Calculations on the BaCo2(PO4)2(01-15) surface [R-3] (O termination above O) with r²SCAN+U yield a moment within spheres of topmost atoms (Co) of 2.50 μB.
With DFT-r2SCAN, we obtain for the PdAs2O6(10-10) surface [P-31m] (2 O termination above As) a moment within spheres of topmost atoms (Pd) of 0.01 μB.
Calculations on the SrMo2O2(P2O7)2(001) surface [P2_1/c] (O termination above O, P and O) with r²SCAN+U yield a moment within spheres of topmost atoms (Mo) of 0.41 μB.
Calculations on the Fe(SO4)F(11-1) surface [C2/c] (O termination above S, O and 2 O) with r²SCAN+U yield a moment within spheres of topmost atoms (Fe) of 3.98 μB.
Calculations on the (001) surface plane of potassium ruthenium chloride K2RuCl6 [C2/m] (KCl2 termination above Cl) with r²SCAN+rVV10 yield a moment within spheres of topmost atoms (Ru) of 1.33 μB.
With DFT-r2SCAN, we obtain for the (101) surface plane of Cr-Au compound CrAu4 [I4/m] (a half layer of Cr termination above Au) a moment within spheres of topmost atoms (Cr) of 3.90 μB.
With DFT-r2SCAN, we obtain for the (010) surface plane of Y-Co-In compound Y2Co2In [Cmmm] (a half layer of In termination above Y) a moment within spheres of topmost atoms (Co) of 1.50 μB.
Calculations on the (110) surface of zinc-blende MnSe [F-43m] (ending in MnSe over MnSe) with DFT-r2SCAN yield a moment within spheres of topmost atoms (Mn) of 4.21 μB.
With DFT-r2SCAN, we obtain for the Cr23C6-type Co23B6(100) surface (a half layer of Co termination above B) a moment within spheres of topmost atoms (Co) of 2.18 μB.
Calculations on the (101) surface plane of rubidium manganese chloride Rb3Mn2Cl7 [I4/mmm] (a half layer of Rb termination above Cl, Rb and Cl) with r²SCAN+U+rVV10 yield a moment within spheres of topmost atoms (Mn) of 4.39 μB.
With DFT-r2SCAN, we obtain for the LaFe2AsN(100) surface [Cmcm] (LaFe2AsN termination above LaFe2AsN) a moment within spheres of topmost atoms (Fe) of 2.55 μB.
Calculations on the (100) surface plane of Gd-Be compound GdBe13 [Fm-3c] (a half layer of Gd termination above 2 Be) with DFT-r2SCAN yield a moment within spheres of topmost atoms (Gd) of 7.17 μB.
With r²SCAN+U, we obtain for the MnHfSb2O8(010) surface [Cmmm] (2 O termination above MnHfSb2O4) a moment within spheres of topmost atoms (Mn) of 4.19 μB.
Calculations on the rutile MnO2(100) surface (O termination above Mn) with r²SCAN+U yield a moment within spheres of topmost atoms (Mn) of 2.55 μB.
With r²SCAN+U, we obtain for the (131) surface of Mg2NiO3 [C2/m] (ending in Mg2NiO3 over Mg2NiO3) a moment within spheres of topmost atoms (Ni) of 1.68 μB.
Calculations on the Sr2Mn3(HPO4)2(PO4)2(100) surface [P2_1/c] (O termination above Sr) with r²SCAN+U yield a moment within spheres of topmost atoms (Mn) of 4.14 μB.
Calculations on the (10-11) surface of Ag6CoF12 [R-3] (ending in 2 F over Ag) with DFT-r2SCAN yield a moment within spheres of topmost atoms (Ag) of 0.31 μB.
Calculations on the LiCrP2O7(100) surface [P2_1] (O termination above O) with r²SCAN+U yield a moment within spheres of topmost atoms (Cr) of 2.32 μB.
With r²SCAN+U, we obtain for the CrSn(PO4)2(010) surface [P2_1/m] (2 O termination above CrSnP2O4) a moment within spheres of topmost atoms (Cr) of 3.04 μB.
Calculations on the half-Heusler MnRhSb(110) surface (MnRhSb termination above MnRhSb) with DFT-r2SCAN yield a moment within spheres of topmost atoms (Mn) of 4.13 μB.
With r²SCAN+rVV10, we obtain for the Eu3Bi2S4F4(103) surface [I4/mmm] (S (out of SF) termination above Bi, F (out of SF) and Eu) a moment within spheres of topmost atoms (Eu) of 6.60 μB.
With r²SCAN+U, we obtain for the (01-12) surface plane of strontium manganese fluoride SrMnF6 [R-3m] (F termination above 2 F) a moment within spheres of topmost atoms (Mn) of 2.43 μB.
Calculations on the (110) surface plane of manganese iron germanide Mn2FeGe3 [Cmmm] (a half layer of MnGe termination above Ge) with DFT-r2SCAN yield a moment within spheres of topmost atoms (Mn) of 3.46 μB.
Calculations on the (001) surface plane of strontium iron oxide Sr3Fe2O8 [C2/m] (Sr termination above 2 O) with DFT-r2SCAN yield a moment within spheres of topmost atoms (Fe) of 2.08 μB.